formula; space group; case; functional; remark; result
NaTbSe2; R-3m; +3% biaxial strain in the (11-20) plane, other dimensions held; PBEsol; -; "largest spin moment on one atom 5.754 μB; energy relative to the unstrained cell 11.89 meV/atom; mean in-plane stress, positive in tension 2.426 GPa"
intermetallic WIr5; Amm2, no. 38; biaxial ε∥ = +1.2%, (100) plane; PET-MAD-S 1.6 (machine-learned potential); -; volume 14.8 Å³ per atom
SrZnS2O8; P-3, no. 147; -; LDA; doubtful: it includes the strain energy of another functional's geometry; formation energy -2.16 eV per atom
potassium indium selenide KInSe; Cmcm, no. 63; -; PET-MAD-S 1.6 (machine-learned potential); -; "shear modulus (Hill average) 14.94 GPa; Young's modulus (Hill average) 37.81 GPa; Poisson's ratio (Hill average) 0.266; longitudinal speed of sound in a polycrystal 3.381 km/s; transverse speed of sound in a polycrystal 1.910 km/s; elastic Debye temperature 200.3 K"
TiSn3S7Te; P3m1, no. 156; -; r²SCAN+rVV10; -; "lattice constant a 3.653 Å; lattice constant c 24.20 Å; density 4.489 g/cm³; mean distance to the nearest neighbour 2.573 Å"
intermetallic NiPb4; P3121, no. 152; -; PBEsol; -; density of states within about 0.4 eV of the Fermi level 0.513 states/eV per atom
Ti2PtSiGe; Pmc21, no. 26; -; r²SCAN+SOC; -; density of states within about 0.4 eV of the Fermi level 0.603 states/eV per atom
barium ruthenium germanide BaRu2Ge2; Fddd, no. 70; biaxial ε∥ = +3%, (010) plane; SG4; -; density of states within about 0.2 eV of the Fermi level 0.299 states/eV per atom